Formula	Space group	Theory	Result	lab value
Sn2P2S6	R-3	rev-vdW-DF2	density 3.29 g cm⁻³	Sn2P2S6 (monoclinic, second modification): density 3.57 g/cm³ (X-ray density)
gadolinium aluminum silicide (Gd2Al3Si)	R-3m	r2SCAN	density 5.97 g cm⁻³; decomposition energy (negative if stable) 59 meV/atom; cohesive energy 4.47 eV/atom; DOS at the Fermi level 0.35 per eV per atom	-
barium cobalt iron oxide (Ba4Co2Fe2O11)	R-3m	r2SCAN	density 5.86 g cm⁻³; decomposition energy (negative if stable) 10 meV/atom; cohesive energy 5.23 eV/atom	-
Ho6OsAu2 intermetallic	P-62m	r2SCAN	density 11.65 g cm⁻³; decomposition energy (negative if stable) 18 meV/atom; DOS at the Fermi level 1.03 per eV per atom	-